Pb2SrCs2Se4 [#12]
functional: SevenNet-l3i5 (machine-learned potential)
Hill-averaged shear modulus G_H: 6.35 GPa
aggregate Young's modulus Y (VRH): 16.85 GPa
VRH Poisson's ratio: 0.327
polycrystalline longitudinal sound velocity: 2.193 km/s
transverse wave speed c_T in a polycrystalline solid: 1.112 km/s
Debye temperature Θ_D from the average sound velocity: 109.5 K

V5Fe3 [Cmmm]
functional: PET-OMat-S (machine-learned potential)
Hill-averaged shear modulus G_H: 85.95 GPa
aggregate Young's modulus Y (VRH): 224.7 GPa
highest Γ-point phonon frequency of the simulation cell: 314.9 cm^-1
VRH Poisson's ratio: 0.307
polycrystalline longitudinal sound velocity: 6.529 km/s
transverse wave speed c_T in a polycrystalline solid: 3.444 km/s

Al2B3P4As [#160]
functional: PET-MAD-S 1.6 (machine-learned potential)
Hill-averaged shear modulus G_H: 81.17 GPa
aggregate Young's modulus Y (VRH): 195.0 GPa
c11: 213.5 GPa
c12: 38.89 GPa
c13: 49.31 GPa
c33: 287.3 GPa

RuFrCl2F4 [#2]
functional: r2SCAN meta-GGA
remark: not the ground state
Hill-averaged shear modulus G_H: 5.65 GPa
aggregate Young's modulus Y (VRH): 14.66 GPa
highest Γ-point phonon frequency of the simulation cell: 620.4 cm^-1
maximum local spin moment: 1.775 μB
VRH Poisson's ratio: 0.298
polycrystalline longitudinal sound velocity: 2.127 km/s

In2GeTe [#122]
functional: PET-MAD-S 1.6 (machine-learned potential)
Hill-averaged shear modulus G_H: 19.84 GPa
aggregate Young's modulus Y (VRH): 51.85 GPa
c11: 59.81 GPa
c12: 36.22 GPa
c13: 36.26 GPa
c33: 65.02 GPa

Al2In2PSb3 [#156]
functional: DFT (PBEsol)
Hill-averaged shear modulus G_H: 25.27 GPa
aggregate Young's modulus Y (VRH): 65.34 GPa
c11: 88.38 GPa
c12: 38.09 GPa
c13: 27.93 GPa
c33: 108.1 GPa

Ti2ZrMg3N6 [#12]
functional: PET-OMAD-S (machine-learned potential)
Hill-averaged shear modulus G_H: 139.8 GPa
aggregate Young's modulus Y (VRH): 338.7 GPa
highest Γ-point phonon frequency of the simulation cell: 684.4 cm^-1
excess enthalpy over a mechanical mixture of R-3m MgTiN2 and R-3m MgZrN2: 22.87 meV per atom
VRH Poisson's ratio: 0.211
polycrystalline longitudinal sound velocity: 9.069 km/s

Mn3Al2Nb [#123]
functional: PET-OMat-S (machine-learned potential)
Hill-averaged shear modulus G_H: 70.52 GPa
aggregate Young's modulus Y (VRH): 182.7 GPa
c11: 202.5 GPa
c12: 121.1 GPa
c13: 111.0 GPa
c33: 251.7 GPa

ZrTi2S2Se4 [C2]
functional: r2SCAN+rVV10
Hill-averaged shear modulus G_H: 24.88 GPa
aggregate Young's modulus Y (VRH): 60.79 GPa
VRH Poisson's ratio: 0.222

Hg4SSe2Te [#115]
functional: DFT (PBEsol)
Hill-averaged shear modulus G_H: 14.15 GPa
aggregate Young's modulus Y (VRH): 38.83 GPa
c11: 76.28 GPa
c12: 31.79 GPa
c13: 45.02 GPa
c33: 58.94 GPa

CdAlInGeSbAs3 [P1]
functional: PET-OMat-S (machine-learned potential)
Hill-averaged shear modulus G_H: 26.36 GPa
aggregate Young's modulus Y (VRH): 67.28 GPa
highest Γ-point phonon frequency of the simulation cell: 321.3 cm^-1
excess enthalpy over a mechanical mixture of Cm CdIn2GeSbAs3 and Cm CdAl2GeSbAs3: -0.943 meV per atom
VRH Poisson's ratio: 0.276
polycrystalline longitudinal sound velocity: 4.124 km/s

Sc2Ni2GeSi [P-6m2]
functional: r2SCAN meta-GGA
Hill-averaged shear modulus G_H: 74.26 GPa
aggregate Young's modulus Y (VRH): 186.6 GPa
c11: 277.6 GPa
c12: 111.0 GPa
c13: 78.98 GPa
c33: 139.2 GPa

Ag3NO3S [#161]
functional: MACE-MPA-0 (machine-learned potential)
Hill-averaged shear modulus G_H: 12.16 GPa
aggregate Young's modulus Y (VRH): 31.74 GPa
c11: 51.76 GPa
c12: 12.88 GPa
c13: 20.49 GPa
c33: 34.18 GPa

Sn2BiSbSe5 [Cm]
functional: DFT (PBEsol)
Hill-averaged shear modulus G_H: 21.39 GPa
aggregate Young's modulus Y (VRH): 54.44 GPa
VRH Poisson's ratio: 0.273
polycrystalline longitudinal sound velocity: 3.286 km/s
transverse wave speed c_T in a polycrystalline solid: 1.837 km/s
Debye temperature Θ_D from the average sound velocity: 200.4 K

VWTaC3 [#146]
functional: PET-OMAD-S (machine-learned potential)
Hill-averaged shear modulus G_H: 176.6 GPa
aggregate Young's modulus Y (VRH): 443.7 GPa
c11: 511.5 GPa
c12: 162.1 GPa
c13: 180.1 GPa
c33: 696.0 GPa

AlTiLaGe2 [#119]
functional: PET-OMat-S (machine-learned potential)
Hill-averaged shear modulus G_H: 43.33 GPa
aggregate Young's modulus Y (VRH): 110.7 GPa
c11: 133.0 GPa
c12: 71.49 GPa
c13: 55.84 GPa
c33: 119.1 GPa